Calculated properties

## SrMnIrAs2 (space group F222)
MS-B86bl results
density of states within about 0.4 eV of the Fermi level: 0.435 states/eV per atom
largest spin moment on one atom: 2.951 μB

## CrTiHf₂N₄ (space group Pmm2)
PBEsol results
calculated band gap: 0.00 eV

## BiCuPdSeS (space group Cmc2₁)
r2SCAN results
volume: 21.0 Å³/atom

## 4H-Ge, +3% strain applied along the [0001] axis
SOGGA results
energy relative to the unstrained cell: 7.877 meV/atom
uniaxial stress, positive in tension: 3.960 GPa

## C₄H₅IN₂O (space group P1̄), at p = 8 GPa
GLLB-SC results
calculated band gap: 4.63 eV

## C14H18Br2At2N2 (space group P-1), -1.5% uniaxial strain along [100]
r2SCAN results
calculated smallest direct gap: 2.694 eV

## TiPbO₃ (space group R3̄c)
TASK results
median energy of the optical transitions: 6.649 eV

## Ta2W4C3N3 (space group P3m1)
r2SCAN+D3(BJ)-ATM+SOC results
density of states within about 0.4 eV of the Fermi level: 0.222 states/eV per atom

## Au₆Pd₂Ru (space group Immm)
AM05 results
remark: doubtful
density of states within about 0.2 eV of the Fermi level: 0.879 states/eV per atom
largest spin moment on one atom: 1.642 μB

## LaAg2AlPb (space group I41/amd)
PET-MAD-S 1.6 (machine-learned potential) results
transverse speed of sound in a polycrystal: 1.786 km/s
elastic Debye temperature: 208.8 K

## RbK4AuAs2 (space group R-3m)
HLE16 results
calculated smallest direct gap: 1.729 eV

## Li2MnSiSe4 (space group I-42m), +0.75% biaxial strain in the (001) plane
r2SCAN results
mean electron effective mass: 1.49 m_e

## Sr3GeO (space group Pnma), -2.4% uniaxial strain along [010]
PET-OMat-S+D3(BJ) (machine-learned potential) results
energy relative to the unstrained cell: 3.469 meV/atom
uniaxial stress, positive in tension: -1.940 GPa

## Y4Ir3Au (space group P4/mmm), at 1.5 GPa
r2SCAN results
volume: 20.5 Å³/atom

## AgLaF₄ (space group P4/mmm)
r2SCAN results
lowest optical phonon at the zone centre (negative if imaginary): 79.97 cm⁻¹

## Ga2AlP3 (space group P3m1)
HSE06@PBE results
calculated band gap: 2.16 eV